DFT results

With ωB97X-D3(BJ), we obtain for the reactant complex of the gas-phase protolysis Rh(Me-amd)(CO)2 + N2H4 → Rh(NH2NH)(CO)2 + HMe-amd (singlet; HMe-amd: N,N'-dimethylacetamidine, Me-amd: N,N'-dimethylacetamidinate) a Rh-N distance (bond that the reaction breaks) of 2.08 Å, a Rh-N Mayer bond order (bond that the reaction breaks) of 0.44, a H-N distance (bond that the reaction breaks) of 1.05 Å, a H-N Mayer bond order (bond that the reaction breaks) of 0.89, a Rh-N distance (bond that the reaction forms) of 2.12 Å and a Rh-N Mayer bond order (bond that the reaction forms) of 0.48.